First-principles data

With r2SCAN, we obtain for the KLiZnP₂O₇(110) surface (Pmc2₁) (a half-occupied layer of K termination above 2 O, from the bulk band edges) an ionization potential of 6.70 eV.

Calculations on Fe on Li's site in LiSi2N3 (Cmc21) with HSE06 yield a transition level above valence band (-1/-2) of 6.00 eV, a transition level below conduction band (-1/-2) of 0.51 eV, a transition level above valence band (-2/-3) of 6.03 eV and a transition level below conduction band (-2/-3) of 0.47 eV.

With r2SCAN+rVV10, we obtain for the CuSn₂Sb₃(010) surface (Cc) (Sb termination above CuSnSb) a surface energy of 0.68 J/m².

Calculations on the Na₃VOS₃(110) surface (Cmc2₁) (NaS termination above Na, from the bulk band edges) with r2SCAN yield an electron affinity of 3.47 eV.

Calculations on a zirconium substitutional on lanthanum in La₃Au₃Bi₄ (I4̄3d) (optimal growth conditions for forming the defect) with r2SCAN+rVV10 with HSE06 band edges yield a formation energy with Fermi level at valence band top (charge +1) of 0.48 eV and a formation energy with Fermi level at valence band top (charge 0) of 1.25 eV.

With r2SCAN with HSE06 band edges, we obtain for a nitrogen substitutional on oxygen in Cd₅OS₄ (I4̄m2) a transition level above valence band (0/-1) of 1.58 eV and a transition level below conduction band (0/-1) of 0.16 eV.

Calculations on the (001) surface of Mg14CdZnO16 (Pmmm) (ending in Mg2CdZnO4 over Mg4O4, from the bulk band edges) with r2SCAN yield an ionization potential of 3.82 eV.

With r2SCAN, we obtain for the (001) surface of brookite TiO2 (Pbca) (ending in O over O and Ti) a tensile surface stress averaged over directions of -0.8 N/m.

With r2SCAN with HSE06 band edges, we obtain for lithium at an interstitial site in anti-bixbyite Mg₃As₂ (optimal growth conditions for forming the defect) a formation energy with Fermi level at valence band top (charge +1) of -1.48 eV and a formation energy with Fermi level at valence band top (charge 0) of 0.54 eV.

Calculations on the pyrochlore Bi₂Pt₂O₇(110) surface (2 O termination above BiPt, from the bulk band edges) with HSE06 yield an electron affinity of 3.86 eV.

With HSE06, we obtain for cobalt at an interstitial site neighboring a carbon substitutional in diamond cubic Si a binding energy (positive if they attract) (Fermi level at the valence band's top) of -0.22 eV, a binding energy (positive if they attract) (Fermi level at mid-gap) of -0.18 eV, a binding energy (positive if they attract) (Fermi level at the conduction band's bottom) of 0.34 eV and a binding energy (positive if they attract) (between neutral defects) of 0.34 eV.

Calculations on Fe on Dy's site in Dy2O3 (P-3m1) with r2SCAN with HSE06 band edges yield a unpaired electrons outside 4f shells (charge -3) of 2.

With r2SCAN with HSE06 band edges, we obtain for aluminum at an interstitial site in monoclinic ZrO₂ (P2₁/c) (remark: further charges may be stable) a unpaired electrons (charge +3) of 0.00, a unpaired electrons (charge +2) of 1 and a unpaired electrons (charge +1) of 0.00.

Calculations on a niobium-on-lutetium antisite in M-fergusonite LuNbO₄ with DD-RSH-CAM yield a transition level above valence band (+2/+1) of 3.57 eV, a transition level below conduction band (+2/+1) of 2.73 eV, a transition level above valence band (+1/0) of 4.72 eV, a transition level below conduction band (+1/0) of 1.57 eV, a transition level above valence band (0/-1) of 5.67 eV and a transition level below conduction band (0/-1) of 0.63 eV.

Calculations on the NH₄In(HPO₃)₂(101̄0) surface (P6₃mc) (a half-occupied layer of H₂P₂ termination above O, from the bulk band edges) with HSE06 yield an ionization potential of 7.41 eV.

With r2SCAN, we obtain for the GeS₂(001) surface (I4̄2d) (a half-occupied layer of Ge termination above 2 S) a surface energy of 0.55 J/m².

With r2SCAN with HSE06 band edges, we obtain for a copper substitutional on magnesium in NaCl-type MgSe (remark: further charges may be stable) a transition level above valence band (0/-1) of 1.60 eV and a transition level below conduction band (0/-1) of 1.05 eV.

With HSE06, we obtain for a strontium substitutional on yttrium in bixbyite Y₂O₃ (crystallographic site 8a located at 0, 0, 0) (remark: further charges may be stable) a transition level above valence band (+1/0) of 0.17 eV, a transition level below conduction band (+1/0) of 5.48 eV, a transition level above valence band (0/-1) of 0.65 eV and a transition level below conduction band (0/-1) of 5.00 eV.

With r2SCAN, we obtain for an isolated Zn impurity in Ca₂Pd₅Cu₂In (P4/mbm) (remark: it replaces Cu; with a chemical potential of -0.03 eV for the replaced atom) a heat of solution from its element of -0.65 eV.

With r2SCAN+rVV10 with HSE06 band edges, we obtain for Sb vacancy in orthorhombic Sb2Se3 (Pnma) (site 4c at 0.03 0.25 0.17) (remark: further charges may be stable) a zero phonon line (hole capture at charge 0) of 1.03 eV, a relaxation energy (hole capture at charge 0) of 0.59 eV, a mean phonon energy (hole capture at charge 0) of 10 meV, a lower bound on the Huang Rhys factor (hole capture at charge 0) of 61.0, a classical barrier to nonradiative capture (hole capture at charge 0) of 0.08 eV and an emission peak if radiative (hole capture at charge 0) of 0.44 eV.

With r2SCAN with HSE06 band edges, we obtain for a selenium-site vacancy in kesterite Cu₂ZnSnSe₄ (I4̄) (optimal growth conditions for forming the defect) (remark: further charges may be stable) a formation energy with Fermi level at valence band top (charge 0) of 1.38 eV.

Calculations on interstitial H in Rb3Ac2BiS6 (C2/m) (in the growth that favours it most) with r2SCAN+rVV10 with HSE06 band edges yield a formation energy with Fermi level in mid gap of 1.51 eV.

Calculations on an arsenic-site vacancy neighboring a tin substitutional on gallium in zinc blende GaAs with HSE06 (remark: Sn_Ga–v_As can rearrange into a lower defect) yield a metastable transition level above valence band (+2/+1) of 0.76 eV, a metastable transition level below conduction band (+2/+1) of 0.58 eV, a metastable transition level above valence band (+1/0) of 0.50 eV and a metastable transition level below conduction band (+1/0) of 0.85 eV.

Calculations on the C₂₀H₂₈N₄NiO₁₄(001) surface (P1̄) (H termination above H (out of CHO), HN (out of H₂N), H (out of H₂N), C, CO (out of CHO), H, H and C, from the bulk band edges) with r2SCAN+rVV10 yield an electron affinity of 1.47 eV.